| Crystal | Space group | Case | Functional | Remark | E_form [eV per atom] | expt. |
|---|---|---|---|---|---|---|
| PbSnRu | Ima2 | - | OFR2 | - | 0.1 | - |
| AuCuPd6V | Cm | - | DFT-r2SCAN | doubtful: it includes the strain energy of another functional's geometry | -0.2 | - |
| RhCaP | P2_13 | - | DFT-HSE06 | doubtful: it includes the strain energy of another functional's geometry | -1.2 | - |
| Ag2NbHfGe4 | Imma | - | DFT-r2SCAN | - | -0.2 | - |
| Pt5Mn | Cmmm | - | DFT-PBEsol | - | -0.2 | - |
| GeO2 | C2/m | - | DFT-HSE06 | - | -1.7 | GeO2 (phase not stated): formation enthalpy = -538 kJ/mol (298 K) |
| AlMo2 | P-3m1 | - | r2SCAN+SOC | doubtful: it includes the strain energy of another functional's geometry | -0.2 | - |
| PbAgAsS3 | P2_1/c | - | DFT-PBEsol | - | -0.3 | - |
| Te4O6ClF3 | P1 | - | SevenNet-0+D3(BJ) (machine-learned potential) | - | -1.4 | - |
| Ag5Lu | C2/m | - | SOGGA | - | -0.1 | - |
| PdPtMg3 | Cmcm | - | DFT-PBEsol | - | -0.6 | - |
| CsKPdH2 | I4mm | - | DFT-r2SCAN | - | -0.3 | - |
| Cr2WTiN2 | P4mm | - | DFT-r2SCAN | - | -0.7 | - |
| CsIO3 | Pmn2_1 | - | DFT-r2SCAN | doubtful: two programs disagree under PBEsol | -1.1 | CsIO3 (phase not stated): formation enthalpy = -525.9 kJ/mol (298 K) |
| PdZn5 | Cmmm | - | DFT-PBEsol | - | -0.2 | - |
| Sb2S2Te | R-3m | 2D sheet, 1-layer slab | PET-OMat-S+D3(BJ) (machine-learned potential) | - | -0.2 | - |
| MgSc2Ni | P4/mmm | - | PET-OMat-S (machine-learned potential) | - | -0.3 | - |
| AlGaInCoIr2Ti3 | Pm | - | DFT-PBEsol | - | -0.7 | - |
| CuNi3Pt12 | P4/mmm | - | DFT-r2SCAN | doubtful: it includes the strain energy of another functional's geometry | -0.1 | - |
| Y4CSeS2 | P2/m | - | BLYP | doubtful: it includes the strain energy of another functional's geometry | -1.7 | - |
| GaZnAgTe3 | Cm | - | MACE-MPA-0+D3(BJ) (machine-learned potential) | - | -0.3 | - |
| Sn2GeC | C2/m | - | PET-OMAD-S (machine-learned potential) | - | 0.5 | - |
| Ru3CuNi2Pt2 | I4mm | - | rVV10 | doubtful: it includes the strain energy of another functional's geometry | 0.2 | - |
| Ge5Se3S3 | Cm | - | DFT-r2SCAN | doubtful: it includes the strain energy of another functional's geometry | -0.2 | - |